PBEsol with Hubbard-I f levels gives SmAlO₃ perovskite a computed Eg in the Hubbard-I limit (zero or 4f-level-limited) of 4.2 eV.
PBEsol with Hubbard-I f levels predicts that TbSnO₃Cl [No. 12] (remark: probably, if the other bands' is wider than in PBEsol) has a computed Eg in the Hubbard-I limit (zero or 4f-level-limited) of 4.6 eV.